Computed values

[HSE12s] CaCuO2 (space group #63), (001) surface, 7.7 Å thick film: computed band-gap energy = 1.06 eV [experimental value: bulk CaCuO2 (P4/mmm): band gap 1.5 eV]
[PBEsol] SnSiO4 (space group C2221): unit-cell parameter a = 7.208 Å, b = 7.237 Å, length of lattice vector c = 7.474 Å, density ρ = 3.591 g/cm³, mean nearest-neighbor separation = 1.688 Å, average bond length from Si to its 4 closest atoms = 1.637 Å
[HSE06] rock salt CdSe, lutetium substituting for cadmium (Lu_Cd), on 1 of 16 sublattice sites (remark: doubtful: it includes the strain energy of another functional's geometry): substitution energy = -3.55 eV
[r2SCAN] Ti2WB2 (space group #127): density of electronic states g(E) within roughly 0.2 eV on either side of the Fermi level = 0.431 states/eV per atom